{"compound": "orthorhombic LaYSe₃", "space_group": "Pnma", "system": "T/K = 300", "method": "r2SCAN+rVV10", "κph [W m⁻¹ K⁻¹]": 2.3, "lattice thermal conductivity κl in the absence of isotopic disorder [W m⁻¹ K⁻¹]": 2.3, "lattice thermal conductivity κL for 100 nm grains [W m⁻¹ K⁻¹]": 1.8, "lattice thermal diffusivity [mm²/s]": 1.5, "constant-volume volumetric heat capacity ρc_v [MJ/(m³ K)]": 1.52, "heat-capacity-weighted relative anharmonic linewidth (% of phonon frequency)": 1.5}
{"compound": "monoclinic Na₄P₂S₆", "space_group": "C2/m", "system": "electrons in the conduction band", "method": "r2SCAN+SOC", "maximum power factor divided by relaxation time at 300 K with a Seebeck coefficient magnitude of at least 100 μV/K [×10¹⁰ W/(m K² s)]": 5.0}
{"compound": "pyrochlore Lu₂Ti₂O₇", "system": "electrons in the conduction band", "method": "r2SCAN+SOC", "maximum power factor divided by relaxation time at 300 K with a Seebeck coefficient magnitude of at least 100 μV/K [×10¹⁰ W/(m K² s)]": 7.6}
{"compound": "monoclinic Ca₂CrRuO₆", "space_group": "P2₁/c", "method": "r2SCAN+U and HSE06", "frequency of the highest polar LO mode [1/cm]": 772}
{"compound": "monazite SmPO₄", "system": "T/K = 600", "method": "r²SCAN", "a-axis κph within one 100 nm crystallite [W m⁻¹ K⁻¹]": 2.0, "b-axis lattice thermal conductivity of a single 100 nm grain [W m⁻¹ K⁻¹]": 1.7, "intragranular κ_lat along the c axis (grain size 100 nm) [W m⁻¹ K⁻¹]": 1.9}
{"compound": "KAs4O6I", "space_group": "P6/mmm", "method": "r2SCAN+rVV10", "energy above the ground-state hull [meV/atom]": 0.0, "cohesion energy [eV per atom]": 4.05, "mass density [g/cm^3]": 4.29, "DFT+SOC formation energy [eV per atom]": -1.400}
{"compound": "orthorhombic AgGaS₂", "system": "T/K = 300", "method": "r²SCAN", "κL,a [W m⁻¹ K⁻¹]": 0.95, "b-axis lattice thermal conductivity [W m⁻¹ K⁻¹]": 0.97, "κph ∥ c [W m⁻¹ K⁻¹]": 0.98, "expt.": "AgGaS2 (I-42d): thermal conductivity = 1.5 W/(m K) (in the basal plane, 293 K), thermal conductivity = 1.4 W/(m K) (along c, 293 K)"}
{"compound": "trigonal SrAl₂C₂", "space_group": "P3̄m1", "system": "T/K = 600", "method": "r²SCAN", "phonon frequency below which 50% of the heat is carried [1/cm]": 97, "phonon frequency below which 90% of the heat is carried [1/cm]": 340}
{"compound": "orthorhombic MgZnSe₂", "space_group": "Pmc2₁", "system": "T/K = 300", "method": "r2SCAN+rVV10", "κph [W m⁻¹ K⁻¹]": 12, "lattice thermal conductivity κl in the absence of isotopic disorder [W m⁻¹ K⁻¹]": 13, "lattice thermal conductivity κL for 100 nm grains [W m⁻¹ K⁻¹]": 6.0, "lattice thermal diffusivity [mm²/s]": 7.5, "constant-volume volumetric heat capacity ρc_v [MJ/(m³ K)]": 1.59, "heat-capacity-weighted relative anharmonic linewidth (% of phonon frequency)": 0.82}
{"compound": "orthorhombic Ba(OH)₂·3H₂O", "space_group": "Pnma", "method": "r2SCAN+rVV10", "heat capacity per unit mass at constant volume and 298 K [J/(g K)]": 0.743}
{"compound": "rhombohedral CoPdF₆", "space_group": "R3̄", "system": "T/K = 300", "method": "r2SCAN+U", "κph [W m⁻¹ K⁻¹]": 11, "lattice thermal conductivity κl in the absence of isotopic disorder [W m⁻¹ K⁻¹]": 11, "lattice thermal conductivity κL for 100 nm grains [W m⁻¹ K⁻¹]": 7.3, "lattice thermal diffusivity [mm²/s]": 3.7, "constant-volume volumetric heat capacity ρc_v [MJ/(m³ K)]": 2.82, "heat-capacity-weighted relative anharmonic linewidth (% of phonon frequency)": 2.1}
{"compound": "orthorhombic Ta₃W", "space_group": "Immm", "method": "PBEsol+SOC", "ρ (I ∥ a) at 300 K [μΩ cm]": 9.0, "ρb(300 K) [μΩ cm]": 12, "ρc(300 K) [μΩ cm]": 17}